Q: What does r2SCAN+rVV10 with HSE06 band edges give for 4H SiC(11-20) on P4/mmm TlAlF4(001)?
A: The valence offset (film less substrate) is 1.12 eV and the conduction offset (film less substrate) is -1.00 eV.

Q: What does r2SCAN+rVV10 give for a film of FeCo(110) [Pm-3m] on TiS3(001) [P21/m]?
A: The shortest distance across is 2.11 Å and the interface dipole is -0.0239 eV.